Calculated properties

1. β-trisilicon tetranitride in P6_3/m, substitutional gallium impurity at the silicon site, 1 in 12: r2SCAN substitutional energy 3.76 eV
2. B2 CoGa in Pm-3m, substitutional copper impurity at the gallium site, 1 in 16: PBE substitutional energy 0.53 eV
3. Li6O4Zn in P4_2/nmc, substitutional aluminum impurity at the zinc site, 1 in 4: PBE substitutional energy -1.34 eV
4. CN3Zr6 in R3, substitutional sulfur impurity at the nitrogen site (site 1 of 3), 1 in 9: SevenNet-l3i5 (machine-learned potential) substitutional energy 0.57 eV
5. MoSTe in P-3m1, Se substituting for S, 1 in 8: PBE+D3(BJ) substitutional energy 0.37 eV
6. cubic cadmium(II) selenide in F-43m, substitutional chlorine impurity at the selenium site, 1 in 16: MACE-MPA-0 (machine-learned potential) substitutional energy -0.07 eV
7. As2K2S6Sn in P-3, substitutional cadmium impurity at the arsenic site, 1 in 6: PBEsol substitutional energy 0.97 eV
8. N3Nb2Ti in P2_1/m, substitutional bismuth impurity at the titanium site, 1 in 4: r2SCAN+D3(BJ) (remark: doubtful: it includes the strain energy of another functional's geometry) substitutional energy 8.08 eV
9. cubic boron monoarsenide in F-43m, substitutional tin impurity at the arsenic site, 1 in 27: SevenNet-l3i5 (machine-learned potential) substitutional energy 1.14 eV
10. Ge5Si4Sn in Cm, substitutional aluminum impurity at the silicon site (site 3 of 4), 1 in 12: LDA (remark: doubtful) substitutional energy 0.18 eV
11. Co4GeSi3 in R3, Ru substituting for Co (next to 6 Co, 1 Ge and 6 Si), 1 in 16: MACE-MPA-0 (machine-learned potential) substitutional energy 0.08 eV
12. Mo3RbTe3 in P6_3/m, substitutional lanthanum impurity at the rubidium site, 1 in 4: PBE (remark: doubtful) substitutional energy 0.61 eV